the reaction Ru(CH3)Cp(CO)2* → Ru(cyclo[CCHCHCHCH])(CH3)(CO)2* + H* on Ru(0001) precovered with 7.5 CO per nm² (A = 1.59 nm²) was studied in rev-vdW-DF2 (remark: this method missed its lab check on clean surfaces' barriers), where its activation barrier from the adsorbed reactant equals 0.63 eV, its energy of the transition state relative to the gas-phase reactant equals -1.92 eV and its energy of the transition state less that on the clean surface, both relative to the gas equals 0.72 eV.
Within r2SCAN+rVV10//rev-vdW-DF2, the reaction CH3CH2OH* → CH3CHOH* + H* on Rh(111) precovered with 1.9 (EtCp) per nm² (1.57 nm² cell) (remark: the same calculation in rev-vdW-DF2 missed its lab check on clean surfaces' barriers; the slab's lower magnetic state isn't used) is found to have an activation barrier from the adsorbed reactant of 0.65 eV and a reverse activation barrier from the separately adsorbed products of 0.84 eV.
Within rev-vdW-DF2, the elementary step CH4* → CH3* + H* on CH3-precovered Ir(211) (8.2 CH3/nm²) (A = 1.09 nm²) (remark: this method missed its lab check on clean surfaces' barriers; the barrier may be too high, as the path starts above the reactants' lowest state) is found to have an activation barrier from the adsorbed reactant of 1.31 eV, a reverse activation barrier from the separately adsorbed products of 0.59 eV, an energy of the transition state relative to the gas-phase reactant of 1.17 eV and an energy of the transition state less that on the clean surface, both relative to the gas of 1.16 eV.
Within r2SCAN+rVV10//rev-vdW-DF2, the decomposition of surface-bound CH3OH to surface-bound CH2OH and H on Mo(110) with 1.7 coadsorbed C6H6 per nm² (A = 1.75 nm²) (remark: the same calculation in rev-vdW-DF2 missed its lab check on clean surfaces' barriers) is found to have an activation barrier from the adsorbed reactant of 0.67 eV and a reverse activation barrier from the separately adsorbed products of 1.37 eV.